With DFT-PBEsol, we obtain for β-cristobalite silica in I-42d (+2.4% biaxial strain in the (100) plane) (remark: doubtful: two programs disagree under PBEsol) a direction-averaged hole mass m_h (harmonic mean) of 3.042 m_0.

With DFT-r2SCAN, we obtain for tetragonal ZnAg₂SiTe₄ in I-42m a direction-averaged hole mass m_h (harmonic mean) of 0.182 m_0.

Calculations on monoclinic Zr₂SOH₂Br₂ in Pm with DFT (LDA) yield a direction-averaged hole mass m_h (harmonic mean) of 0.917 m_0.

With DFT-PBEsol, we obtain for orthorhombic indium aluminum antimonide InAl₂Sb₃ in Imm2 a direction-averaged hole mass m_h (harmonic mean) of 0.131 m_0.

Calculations on monoclinic GaBr₂ (gallium dibromide) in C2/m (at 1.5 GPa) with LAK yield a direction-averaged hole mass m_h (harmonic mean) of 0.896 m_0 and a median optical transition energy of 7.487 eV.

With rev-vdW-DF2, we obtain for orpiment (arsenic trisulfide) in P2₁/c (-1% biaxial strain in the (010) plane) a direction-averaged hole mass m_h (harmonic mean) of 0.713 m_0, a strain energy per atom of 1.331 meV/atom and an average in-plane stress (σ_xx + σ_yy)/2 (tensile > 0) of -0.906 GPa.

Calculations on monoclinic B₂ClBr₅ in Pm with MGGAC (remark: doubtful) yield a direction-averaged hole mass m_h (harmonic mean) of 3.251 m_0.

With WC, we obtain for monoclinic KAuCl₄ (potassium tetrachloroaurate) in P2₁/c (+0.8% uniaxial strain along [010]) (remark: doubtful) a direction-averaged hole mass m_h (harmonic mean) of 3.029 m_0.

With DFT-r2SCAN, we obtain for hexagonal AlLaSiO in P6₃mc (at 2.5 GPa) a direction-averaged hole mass m_h (harmonic mean) of 0.656 m_0.

With r2SCAN+D3(BJ), we obtain for triclinic C₂₆H₃₄N₄ in P-1 (at 2 GPa) a direction-averaged hole mass m_h (harmonic mean) of 1.254 m_0.

Calculations on zinc silicate phase II with DFT (LDA) (remark: doubtful) yield a direction-averaged hole mass m_h (harmonic mean) of 2.756 m_0.

Calculations on rhombohedral aluminum carbide (+3.38% shear strain between [0001] and [11-20]) with r2SCAN+rVV10 yield a direction-averaged hole mass m_h (harmonic mean) of 0.737 m_0, a strain energy per atom of 4.694 meV/atom and a σ_shear of 3.930 GPa.